DFT results

rock-salt indium phosphide (Fm-3m, No. 225), N_P defect, 1 of 16 replaced; DFT-PBEsol (remark: doubtful); substitutional energy: 1.1 eV
LiRuO3 (C2/m, No. 12), neutral V_O defect (site 2 of 2), simulation box of 30 atoms; optB88-vdW; DOS near EF (about ±0.4 eV): 0.478 states/eV per atom
WC-type molybdenum mononitride (P-6m2, No. 187), Mg_Mo defect, 1 of 27 replaced; PET-OMat-S (machine-learned potential); substitutional energy: -1.3 eV
TaNb2W3Al2 (C2, No. 5); PET-OMAD-S (machine-learned potential); S-wave velocity of the polycrystalline material: 2.652 km s⁻¹; θD from the mean sound velocity: 349.8 K